The etch step *AsH + HF(g) → F (on 2 Ga) + *AsH-H (HF splitting its H-F bond) on GaAs(100)-(2×2), ending in As dimers with one H each (1.28 nm² cell) was studied in transition-state theory on HSE06-D3(BJ)//r2SCAN+rVV10 (remark: not checked against measurements), where its log10 of the rate of crossing the barrier in s⁻¹ (from the gas at 1 Torr, per free site, 25 °C) equals -9.0, its log10 of the rate of crossing the barrier in s⁻¹ (from the gas at 1 Torr, per free site, 250 °C) equals -4.0, its log10 of the rate of crossing the barrier in s⁻¹ (from the gas at 1 Torr, per free site, 600 °C) equals -1.2, its log10 of the rate constant of crossing the barrier in s⁻¹ (from the adsorbed state, 25 °C) equals -4.4, its log10 of the rate constant of crossing the barrier in s⁻¹ (from the adsorbed state, 250 °C) equals 2.4 and its log10 of the rate constant of crossing the barrier in s⁻¹ (from the adsorbed state, 600 °C) equals 6.0. The reaction N-H* + SiH2I2 → N-SiH2I* + HI (first ligand exchange) on β-phase Si3N4(0001) with surface group densities of 6.0 nm⁻² (NH2) and 6.0 nm⁻² (NH) (1.50 nm² cell) was studied in transition-state theory on r2SCAN+rVV10 (remark: this method missed its lab check on barriers; the products lie above the transition state), where its log10 of the rate of crossing the barrier in s⁻¹ (from the gas at 1 Torr, per free site, 100 °C) equals 4.0, its log10 of the rate of crossing the barrier in s⁻¹ (from the gas at 1 Torr, per free site, 200 °C) equals 3.0, its log10 of the rate of crossing the barrier in s⁻¹ (from the gas at 1 Torr, per free site, 300 °C) equals 2.4, its log10 of the rate of crossing the barrier in s⁻¹ (from the gas at 1 Torr, per free site, 400 °C) equals 1.9, its log10 of the rate constant of crossing the barrier in s⁻¹ (from the adsorbed state, 100 °C) equals 9.6 and its log10 of the rate constant of crossing the barrier in s⁻¹ (from the adsorbed state, 200 °C) equals 10.2. The reaction SiCl2(g) + H* → SiHCl2* (insertion in a surface bond) at a surface Si atom on H-covered Si(001)-2×1, with one P atom just under the site (2.36 nm² cell) was studied in transition-state theory on rev-vdW-DF2//r2SCAN+rVV10 (remark: not checked against measurements; a barrierless path may exist; its electronic state is in doubt; other bonds change too), where its log10 of the rate of crossing the barrier in s⁻¹ (from the gas at 1 Torr, per free site, 400 °C) equals 3.6, its log10 of the rate of crossing the barrier in s⁻¹ (from the gas at 1 Torr, per free site, 600 °C) equals 3.2, its log10 of the rate of crossing the barrier in s⁻¹ (from the gas at 1 Torr, per free site, 800 °C) equals 3.0 and its log10 of the rate of crossing the barrier in s⁻¹ (from the gas at 1 Torr, per free site, 1000 °C) equals 2.9. The reaction C2H2(g) → C2H2* (addition to dangling bonds; one C atom bonds to each site) at two top atoms that surface each other across a trough (bare Si and bare Si) on Si(110) surface with its remaining dangling bonds terminated by H (1.25 nm² cell) was studied in transition-state theory on rev-vdW-DF2//r2SCAN+rVV10 (remark: r2SCAN+rVV10 missed its lab check on barriers), where its log10 of the rate of crossing the barrier in s⁻¹ (from the gas at 1 Torr, per free site, 400 °C) equals 4.7, its log10 of the rate of crossing the barrier in s⁻¹ (from the gas at 1 Torr, per free site, 600 °C) equals 4.7, its log10 of the rate of crossing the barrier in s⁻¹ (from the gas at 1 Torr, per free site, 800 °C) equals 4.7 and its log10 of the rate of crossing the barrier in s⁻¹ (from the gas at 1 Torr, per free site, 1000 °C) equals 4.7. The etch step (*Ge)(*GeH)(*Si)SiH + H2O(g) → (*Ge)(*GeH)(*Si)Si(OH) + H2(g) (H2O replacing H) on H-terminated Si0.5Ge0.5(100)-(2×1) surface with one H per dimer atom (at a site where one Si atom starts bonded to H at 1.49, Si at 2.36, Ge at 2.40, Ge at 2.45 Å, 1.22 nm² cell) was studied in transition-state theory on ωB97M-V//r2SCAN+rVV10 with a CCSD(T) cluster correction (remark: r2SCAN+rVV10 missed its lab check on barriers; one random arrangement of the alloy), where its log10 of the rate of crossing the barrier in s⁻¹ (from the gas at 1 Torr, per free site, 25 °C) equals -23.7, its log10 of the rate of crossing the barrier in s⁻¹ (from the gas at 1 Torr, per free site, 250 °C) equals -12.4, its log10 of the rate of crossing the barrier in s⁻¹ (from the gas at 1 Torr, per free site, 600 °C) equals -6.2, its log10 of the rate constant of crossing the barrier in s⁻¹ (from the adsorbed state, 25 °C) equals -17.9 and its log10 of the rate constant of crossing the barrier in s⁻¹ (from the adsorbed state, 250 °C) equals -5.2. The ligand transfer F* + SiCl4 → Cl* + SiFCl3, which hands Cl to a top Zn atom (originally bonded to 5 F) on ZnF2 (110) surface (1.65 nm² cell) was studied in transition-state theory on ωB97M-V//r2SCAN+rVV10 (remark: r2SCAN+rVV10 missed its lab check on barriers), where its log10 of the rate of crossing the barrier in s⁻¹ (from the gas at 1 Torr, per free site, 150 °C) equals 2.0, its log10 of the rate of crossing the barrier in s⁻¹ (from the gas at 1 Torr, per free site, 250 °C) equals 1.8, its log10 of the rate of crossing the barrier in s⁻¹ (from the gas at 1 Torr, per free site, 350 °C) equals 1.7, its log10 of the rate constant of crossing the barrier in s⁻¹ (from the adsorbed state, 150 °C) equals 5.0, its log10 of the rate constant of crossing the barrier in s⁻¹ (from the adsorbed state, 250 °C) equals 6.4 and its log10 of the rate constant of crossing the barrier in s⁻¹ (from the adsorbed state, 350 °C) equals 7.3. Within transition-state theory on r2SCAN+rVV10, the etch step (*O)2SiF2 + HBr(g) → (*O)SiBrF2 + *OH (HBr breaking the Si-O back bond) on hydroxylated (0001) surface of α-quartz SiO2 with 9.7 geminal Si-OH groups per nm² (1.44 nm² cell) (remark: this method missed its lab check on barriers) is found to have a log10 of the rate of crossing the barrier in s⁻¹ (from the gas at 1 Torr, per free site, 25 °C) of -21.9, a log10 of the rate of crossing the barrier in s⁻¹ (from the gas at 1 Torr, per free site, 250 °C) of -11.8, a log10 of the rate of crossing the barrier in s⁻¹ (from the gas at 1 Torr, per free site, 600 °C) of -6.4, a log10 of the rate constant of crossing the barrier in s⁻¹ (from the adsorbed state, 25 °C) of -20.1, a log10 of the rate constant of crossing the barrier in s⁻¹ (from the adsorbed state, 250 °C) of -6.5 and a log10 of the rate constant of crossing the barrier in s⁻¹ (from the adsorbed state, 600 °C) of 0.7. Within transition-state theory on HSE06-D3(BJ)//r2SCAN+rVV10, the reaction Ge2H6(g) → GeH3* + GeH3* (dissociative adsorption; the two halves go to facing atoms of two dimer rows) at whichever two nearby dimer atoms give the lowest path (bare Ge and bare Ge) on clean strained-Ge (001) surface (2×1, −1.5% in-plane strain) (2.48 nm² cell) (remark: r2SCAN+rVV10 missed its lab check on barriers; a lower path may exist) is found to have a log10 of the rate of crossing the barrier in s⁻¹ (from the gas at 1 Torr, per free site, 300 °C) of 2.6, a log10 of the rate of crossing the barrier in s⁻¹ (from the gas at 1 Torr, per free site, 400 °C) of 2.4, a log10 of the rate of crossing the barrier in s⁻¹ (from the gas at 1 Torr, per free site, 500 °C) of 2.3, a log10 of the rate constant of crossing the barrier in s⁻¹ (from the adsorbed state, 300 °C) of 7.3, a log10 of the rate constant of crossing the barrier in s⁻¹ (from the adsorbed state, 400 °C) of 8.0 and a log10 of the rate constant of crossing the barrier in s⁻¹ (from the adsorbed state, 500 °C) of 8.6.